DFT results

Within MS1, Zr4C2N (space group Cmmm) (remark: doubtful: it includes the strain energy of another functional's geometry) is found to have a ΔH_mix relative to Zr4N3 (Cmmm) and Zr4C3 (Cmmm) of -12.54 meV per atom.